Simulation summary

Calculations on Sc4Al3N7 (space group Immm) ((001) biaxial strain, ε = -2.4%) with GGA-PBEsol yield a V/N of 10 A^3/atom.

With GGA-PBEsol, we obtain for Pt2Al3 (space group P-3m1) ((0001) biaxial strain, ε = -2.4%) a lowest zone-centre optic mode frequency (negative when imaginary) of 117.8 cm^-1.

With GGA-PBE, we obtain for a 2D sheet of BiSbSe3 (remark: without LO-TO splitting) a highest optical phonon frequency at Γ of 195 cm^-1.

With LAK, we obtain for a sheet of Sn2STe (+2% biaxial strain in its plane) an energy difference ΔE with respect to the unstrained lattice of 6.981 meV per atom and an average in-plane stress (tensile positive) of 1.060 N/m.

With GGA-PBEsol, we obtain for CdZnGeO4 (space group Pmc21) a reciprocal of the direction-averaged inverse hole effective mass of 1.740 m_0.

Calculations on YAl2GaO6 (space group R3) with SevenNet-l3i5 (machine-learned potential) yield a ΔHf of -2.8 eV atom⁻¹.

With WC, we obtain for a 2D sheet of HfSeTe (in-plane εxx = εyy = +1.5%) an E_vac − EF of 4.8 eV.

Calculations on FeCoNi2 (space group R-3m) ((0001) biaxial strain, ε = -0.5%) with r²SCAN yield a magnetic moment per atom of 1.5 μ_B/atom.